A H interstitial (Hᵢ) in orthorhombic CsPbBr₃ (space group Pnma, #62) was studied in r²SCAN+rVV10, against HSE06's band edges, where its defect's donor level, below the conduction-band bottom equals 1.38 eV, its interstitial hydrogen's acceptor level above the valence-band top equals 1.27 eV and its defect's deepest level, from the nearer band edge equals 1.27 eV.
Within r²SCAN+rVV10, K₂Pt(NO₂)₃Cl₃ (space group P2₁/m, #11) is found to have a density of 3.34 g/cm³, an energy above competing phases of 10 meV/atom and a cohesive energy of 3.83 eV/atom.
Within PBE, KCu₄Se₃ (0 0 1) (space group P4/mmm, #123) is found to have a work function of 2.0 eV.
Within VASP (PBEsol), InP:C ([C] = 1.5×10¹⁴ cm⁻³, ε = +0.6%) is found to have a binding energy of 32.4 meV, a rms radius of 3.09 nm and a freeze-out temperature of 52.4 K.
Within HSE06, K2H2TeO5 (space group P-1) is found to have a calculated least direct gap of 4.68 eV.
Within VASP (PBEsol with hybrid band edges), GaAs–AlAs mixed crystal with 40% AlAs and Mg impurities at a density of 10^18.3 cm⁻³ (growth conditions: 850 °C, anion share 0.42) is found to have a log10 of the holes per cm³ of 18.16, an acceptor level of 0.0353 eV, a log10 of the compensating charge per cm³ of 16.44 and a supersaturation of -0.0783 eV.
C49 ZrSi₂ was studied in r2SCAN, where its density equals 4.87 g/cm³, its energy above competing phases equals -4 meV/atom, its cohesive energy equals 5.67 eV/atom and its states at Fermi level equals 0.21 per eV per atom. When it is measured, the density is 4.9 g/cm³ (C49, x-ray).
Within our DFT code (PBEsol), Si: silicon with 2 P added and 1 Si removed, structure 5d34e1 is found to have an energy from the start of 0.13 eV.
Within our DFT code (PBE), Pt/Re/Ru(0001) under +1.5% strain at 220 °C is found to have a d-band centre of -3.00 eV, a lowest exchange energy with the second layer of 1.21 eV, a CO adsorption energy of -1.17 eV, a M-CO stretch of atop CO of 438 cm⁻¹ and a C-O stretch of atop CO of 2060 cm⁻¹.
Lu₄In₂Se₇ (space group Amm2, #38) was studied in r²SCAN+rVV10, where its formation energy equals -1.7 eV per atom.
Within PET-MAD, by classical dynamics at 300 K, Mg₂Ir₅B₂As (space group P4/mbm, #127) (temperature: 1600) is found to have a linear thermal expansion at 300 K in dynamics under a universal potential of 12.5 10⁻⁶/K.
SbO(PO4) (space group C2/c) was studied in r2SCAN, where its formation energy equals -1.9 eV per atom.
Within HSE06, SrBe₂H₆ (space group I4/mmm, #139) is found to have a calculated least direct gap of 3.67 eV.
La₃Au₂Si₂ (space group Immm, #71) was studied in r2SCAN, where its formation energy equals -0.9 eV per atom.
BAs grown in a hydrogen ambient (10^0 bar, 825 °C, anion share 0) with Si at a doping level of 10^16.7 cm⁻³ and given a post-growth anneal at 600 °C was studied in our DFT code (r²SCAN) (remark: in holes, at the solubility limit), where its log10 of the doping limit per cm³ equals 18.97.
a thin H–Si₄–H layer compressed by 1% and carrying 1.5×10¹³ excess electrons per square centimeter was studied in r2SCAN, where its Stark shift of the gap equals -32 meV, its gate voltage equals 2.10 V and its capacitance-equivalent thickness equals 1.73 nm.